Computed values

formula; case; method; remark; d_min(Cl–Mo), adsorbate Cl to surface Mo [Å]; Cl–H bond length in the adsorbate [Å]
HCl adsorbed on Mo(110) precovered with 5.3 Cl per nm²; 1.12 nm² cell; rev-vdW-DF2; an adsorbed state may be short-lived; 2.63; 1.37